{"formula": "PbInAu", "sg": "P4₂/mmc", "xc": "r²SCAN", "calculated density [g/cm³]": 10.96, "energy relative to competing phases [meV per atom]": 40, "E_coh per atom [eV/atom]": 3.04, "N(E_F) [per eV per atom]": 0.40}